Computed values

1. WU2 (100) (I4/mmm), thickness t = 5.1 Å: r²SCAN+SOC vacuum work function 3.26 eV
2. Ti4SiC2S (11-20) (P-6m2), thickness t = 7.7 Å: DFT-r2SCAN density of states within about 0.2 eV of the Fermi energy 0.511 states/eV per atom
3. MgFr2F4 (100) (I4/mmm), thickness t = 10.5 Å: HISS calculated lowest direct bandgap 6.700 eV
4. Al7As5Sb2 (Cm), neutral As vacancy (site 3 of 3), 28-atom cell: DFT-r2SCAN average outward breathing displacement of the defect's nearest neighbours -0.280 Å, maximum displacement of a host atom from its unrelaxed position 0.803 Å